amorphous SiO2 film surface with an areal OH density of 4.1/nm², reaction O-[C4H12NSi]* + MoCl5 → O-MoCl4* + [C4H12NSi]Cl at a full inhibitor layer of bis(dimethylamino)dimethylsilane (bound by SiMe2(NMe2)2 + H* → SiC4H12N* + C2H7N; 2.1 per nm²), 1.45 nm² surface unit cell
functional: rev-vdW-DF2//r2SCAN+rVV10
remark: not checked against measurements; one patch of a glass that a learned potential made; the slab has a lower form
saddle-point energy relative to the isolated reactants: 1.82 eV
activation energy from the adsorbed state: 2.67 eV
energy of the adsorbed products relative to the separated reactants: 0.23 eV
ΔE_rxn (separated reactants → separated products): 0.51 eV

am-InGaZnO4 with a surface OH concentration of 6.9 per nm², surface O atom (bonded to 2 Ga and In, and to Zn of the adsorbate; 2.4 Å below the adsorbate-free surface's top heavy atom) beside intact adsorbed ZnCl2, adsorption density 0.86 nm⁻²
functional: r2SCAN+rVV10
remark: one small patch, and a learned potential made the glass; the surface is metastable, as it has a lower form; a bond of the surface opens
shortest O-Ga bond distance: 1.90 angstrom
longest O–Ga bond: 1.96 angstrom
O–In bond length: 2.29 angstrom
O–Zn bond length to the adsorbate: 2.11 angstrom